| compound | case | theory | remark | q_Cl from Bader charge analysis, averaged over added Cl with 1 In in the first coordination shell [e] | average Cl-In distance for added Cl with 1 bonded In neighbors [Å] |
|---|---|---|---|---|---|
| bixbyite-type In₂O₃(111) with 6.8 HCl per nm² adsorbed on the clean surface | surface unit cell of 1.78 nm² | r²SCAN+rVV10 | a rebuilt layer, which a real surface needn't reach | -0.61 | 2.415 |